Computed values

## Au₅Ag₄Pt₂ in C2/m
r2SCAN results
average volume per atom: 16.9 Å^3/atom

## Ga₂PdSr in R3̄m
r2SCAN results
distance between the nearest palladium and gallium atoms: 2.57 angstrom
distance between the nearest strontium and gallium atoms: 3.31 angstrom

## Pd₃SrSb₂ in C2/m
r2SCAN results
occupation n_4d per Pd atom: 9.4
occupied Pd 4d band center relative to the Fermi level: -3.04 eV
occupation n_5s per Sb atom: 1.6
occupied Sb 5s band center relative to the Fermi level: -9.87 eV
occupation n_5p per Sb atom: 3.7
occupied Sb 5p band center relative to the Fermi level: -3.38 eV

## BiZr₄Sb in I4mm
r2SCAN results
DOS(EF): 0.65 per eV per atom

## EuNd₃O₄Cl₄ in Pmm2
r2SCAN results
distance between the nearest europium and oxygen atoms: 2.29 angstrom
distance between the nearest neodymium and oxygen atoms: 2.34 angstrom
distance between the nearest neodymium and chlorine atoms: 3.10 angstrom
distance between the nearest europium and chlorine atoms: 3.14 angstrom

## FeLiKCl₅ in C2/c
r2SCAN+U+rVV10 results
mean local plus induced spin moment per Fe atom: 5 μB

## Fe5Co3 in P4/mmm
r2SCAN results
distance between the nearest iron and cobalt atoms: 2.45 angstrom
Fe–Fe nearest-neighbor distance: 2.47 angstrom

## NbW in P4/nmm
r2SCAN results
electronic density of states N(EF) with SO coupling: 0.59 per eV per atom
E_coh (SOC): 7.01 eV per atom